crystal & symmetry & system & functional & remark & result \\
\hline
one Rh atom on free-standing monolayer 1H-TaS2 with one S vacancy in the upper face & - & where it lands from above & rev-vdW-DF2 & - & q_Bader(Rh) -0.57 e; Hirshfeld magnetic moment of Rh 0.00 μ_B; N↑ − N↓ 0 μ_B; nearest-neighbor Rh–Ta distance 2.50 Å \\
single Rh atom on free-standing monolayer 1H-MoSe2 with a single Mo vacancy & - & as adsorbed & r²SCAN+rVV10 & - & q_Bader(Rh) 0.19 e; Hirshfeld magnetic moment of Rh 0.05 μ_B; N↑ − N↓ 3 μ_B; nearest-neighbor Rh–Se distance 2.28 Å \\
clean Rh(111) & - & surface Rh atom (bonded to 9 Rh, and to S of the adsorbate; 0.1 Å above the adsorbate-free surface's top heavy atom; one of 3 alike) beside adsorbed atomic S, areal coverage of 1.01 per square nanometer & r²SCAN on r²SCAN+rVV10 geometries & - & Bader charge on Rh in the ground state 0.03 e; Rh Bader charge (core-hole state, incl. hole charge) -0.09 e \\
single Rh atom inserted into an amorphous SiCN:H network with 39 at.% H & - & total cell charge +2, mean over cells of the lowest-energy site & r²SCAN & the glass is a bond-switching model & q_Bader(Rh) 0.35 e; N↑ − N↓ 1 μ_B \\
Rh atom inserted into amorphous TaB2 & - & starting positions at the largest voids, after relaxation, mean over sites & r²SCAN & a learned potential made the glass & Bader charge of Rh at the saddle point of the lowest-barrier hop -0.53 e; Bader volume of Rh at the saddle point of the lowest-barrier hop 14.9 Å^3; magnetic moment of Rh at the saddle point of the lowest-barrier hop 0.0 μ_B; nearest-neighbor distance of Rh at the saddle point of the lowest-barrier hop 2.03 Å \\
one Rh atom on free-standing monolayer 1H-MoS2 with one S vacancy in the upper face, at 2% biaxial tension & - & where it lands from above & r²SCAN+rVV10 & - & q_Bader(Rh) -0.12 e; Hirshfeld magnetic moment of Rh 0.80 μ_B; N↑ − N↓ 1 μ_B; nearest-neighbor Rh–Mo distance 2.53 Å \\
an extra Rh atom in amorphous SiO2 & - & charge +2, mean over cells' lowest sites & r²SCAN & a learned potential made the glass & q_Bader(Rh) 1.12 e; N↑ − N↓ 1 μ_B \\
one Rh atom on a free-standing InSe monolayer missing one Se atom from its upper face & - & adsorbed state for incidence from below & r²SCAN+rVV10 & - & q_Bader(Rh) -0.03 e; Hirshfeld magnetic moment of Rh 0.74 μ_B; N↑ − N↓ 1 μ_B; nearest-neighbor Rh–Se distance 2.41 Å; nearest-neighbor Rh–In distance 2.44 Å \\
cubic Ru & Fm-3m, no. 225 & Rh_Ru at the (111) CTB & r²SCAN & - & rhodium Bader net charge at the nearest site to the fault plane -0.22 e; nearest-neighbor distance of Rh on the site nearest the fault plane 2.666 Å; rhodium Bader net charge away from the fault (bulk-like site) -0.23 e; Rh nearest-neighbour distance far from the fault plane 2.692 Å; defect relaxation volume away from the fault, in the bulk-like region 0.2 Å^3 \\
Re & P63/mmc & Rh on Re's site at the I2 stacking fault on (0001) & r²SCAN & - & rhodium Bader net charge at the nearest site to the fault plane -0.49 e; nearest-neighbor distance of Rh on the site nearest the fault plane 2.73 Å; rhodium Bader net charge away from the fault (bulk-like site) -0.49 e; Rh nearest-neighbour distance far from the fault plane 2.717 Å; defect relaxation volume away from the fault, in the bulk-like region -1.4 Å^3 \\
Rh atom inserted into amorphous W2C & - & starting positions at the largest voids, after relaxation, mean over sites & r²SCAN & a learned potential made the glass & net Bader charge on Rh in the relaxed resting position -0.38 e; atoms-in-molecules (AIM) volume of Rh at its stable site 14.5 Å^3; atomic magnetic moment of Rh at a local energy minimum 0.0 μ_B; first-neighbour distance of the Rh atom at its local energy minimum 2.09 Å \\
lone Rh atom on a substrate-free h-BN monolayer having a single vacancy at an N site & - & adsorbed state for incidence from below & r²SCAN+rVV10 & - & q_Bader(Rh) -0.76 e; Hirshfeld magnetic moment of Rh 0.00 μ_B; N↑ − N↓ 0 μ_B; nearest-neighbor Rh–B distance 1.95 Å \\